First-principles data

Q: What does TASK give for an O vacancy with Mg in place of Hf beside it near the interface of amorphous HfO2 on amorphous In2O3 (0.6 Å into the amorphous In2O3 from interface 1) (remark: one site in one model; the glass itself may hold the carrier; a nearby site is lower; a lower state of another sort isn't counted; involves a charge at which the stack's own anions bond to each other; the same calculation in HSE06 missed its lab check)?
A: The (+2/0) charge transition level above the a-In2O3 VBM is 0.63 eV.